Computed values

Compound & Symmetry & Theory & Maximum on-site magnetic moment [μ_B] & Magnetic polarization J [T] \\
\hline
Sr$_{4}$Sn$_{11}$MoO$_{16}$ & P1 & r²SCAN & 1.69 & 0.08 \\